Calculated properties

## LiCuPa2S5 (space group Cmc21)
r2SCAN results
electron effective mass along c: 0.92 m₀
electron effective mass along a: 0.95 m₀
electron effective mass along [010]: 2.2 m₀

## tetragonal Sr₂CuIO₆ (space group I4/m)
r2SCAN results
450 nm reflectance: 5 %
550 nm reflectance: 21 %
633 nm reflectance: 25 %
650 nm reflectance: 26 %

## trigonal CaGa₂Ge₂ (space group P3̄m1)
r2SCAN results
mean Bader charge on calcium atoms: 1.40 e
mean Bader charge on gallium atoms: 0.32 e
mean Bader charge on germanium atoms: -1.02 e

## cubic La₆Mg₂₃Se (space group Fm3̄m)
r2SCAN results
L*: 86
redness (a*): 0.00
color parameter b*: 7
C* value in CIELAB color space: 7

## orthorhombic Ir₂SnSb (space group Pmc2₁)
r2SCAN results
cell volume per atom: 19.0 Å3/atom

## hexagonal KTlSc₂S₄ (space group P6̄m2)
r2SCAN results
mean Bader charge on potassium atoms: 0.80 e
mean Bader charge on thallium atoms: 0.62 e
mean Bader charge on scandium atoms: 1.89 e
mean Bader charge on sulfur atoms: -1.30 e

## monoclinic TlPb₂LaSe₄ (space group P2/m)
r2SCAN shifted to the HSE06 gap + SOC results
calculated blueshift of the absorption onset from the bandgap: 0.34 eV
direct absorption onset at α = 10 μm⁻¹: 1.84 eV
direct absorption coefficient at 589 nm: 17 per μm
ideal PCE at 0.5 μm absorber thickness (direct transitions only): 16.3 %

## cubic BaPdGe (space group P2₁3)
r2SCAN results
interband ε2 at 0.5 eV: 34
interband ε2 at 0.75 eV: 34
interband ε2 at 1 eV: 28
interband ε2 at 1.25 eV: 21
interband ε2 at 1.5 eV: 14
interband ε2 at 2 eV: 17

## triclinic Tl₂Zn(H₂P₂O₇)₂·2H₂O (space group P1̄)
r2SCAN results
hull distance: 0.0 meV atom⁻¹
cohesive energy: 4.41 eV per atom
crystallographic density Dx: 3.87 g/cm3
formation enthalpy with spin-orbit coupling: -1.708 eV per atom

## orthorhombic Cs₂HgI (space group Cmcm)
r2SCAN+rVV10 results
interband ε2 at 3 eV: 0.60
interband ε2 at 5 eV: 1.7

## cubic TiNiIrGa (space group F4̄3m)
r2SCAN shifted to the HSE06 gap results
direct absorption coefficient at 589 nm: 37 per μm
ideal PCE at 0.5 μm absorber thickness (direct transitions only): 26.8 %

## orthorhombic Gd₂Ni₂Al (space group Immm)
r2SCAN results
shear modulus of elasticity: 34.5 GPa
Young modulus: 92.0 GPa
transverse contraction ratio: 0.33
crystallographic density Dx: 8.05 g/cm3
bulk modulus (K): 90.6 GPa
Ranganathan–Ostoja-Starzewski anisotropy index: 0.54

## tetragonal FeCo₄Ir₁₅ (space group P4/mmm)
r2SCAN results
g(EF): 0.89 per eV per atom

## rhombohedral Rb₃Tl₃CaBr₈ (space group R3̄m)
r2SCAN+rVV10 shifted to the HSE06 gap results
direct absorption onset at α = 1 μm⁻¹: 4.67 eV
calculated blueshift of the absorption onset from the bandgap: 0.30 eV
direct absorption onset at α = 10 μm⁻¹: 5.11 eV
direct absorption coefficient at 589 nm: 0.00 per μm
ideal PCE at 0.5 μm absorber thickness (direct transitions only): 0.0 %

## triclinic C₁₀H₁₂N₂O₂S (space group P1̄)
r2SCAN+rVV10 results
mean Bader charge on carbon atoms: 0.36 e
mean Bader charge on hydrogen atoms: 0.13 e
mean Bader charge on oxygen atoms: -1.20 e
mean Bader charge on nitrogen atoms: -1.33 e
mean Bader charge on sulfur atoms: -0.01 e

## orthorhombic Na₃TaSe₂S₂ (space group Fmm2)
r2SCAN+rVV10 results
occupation n_5d per Ta atom: 3.6
occupation n_4p per Se atom: 4.8
centroid of the occupied Se 4p PDOS (E_VBM = 0): -1.78 eV
occupation n_3p per S atom: 4.8
centroid of the occupied S 3p PDOS (E_VBM = 0): -2.25 eV